Simulation summary

- reaction Ru(dmbd)(CO)3* + O* → Ru(dmbd)(CO)2* + CO2* on Ru(0001) precovered with 7.5 O per nm², 1.59 nm² cell, dmbd: 2,3-dimethylbutadiene: r2SCAN+rVV10//rev-vdW-DF2 (remark: the same calculation in rev-vdW-DF2 missed its lab check on clean surfaces' barriers; an adsorbed state may be short-lived; the barrier may be too high, as the path starts above the reactants' lowest state; only an estimate, as no saddle converged) activation barrier with respect to the separately adsorbed reactants 3.19 eV
- CH2C(O)CHC(CH)O* + O* → CH2C(O)CHC(C)O* + OH* on Mo(321): rev-vdW-DF2 (remark: this method missed its lab check) activation barrier with respect to the separately adsorbed reactants 1.18 eV